We ran r2SCAN+rVV10 on Na2LiMnH6 (space group P-3m1) and found that its net magnetization is 0.20 μB/atom.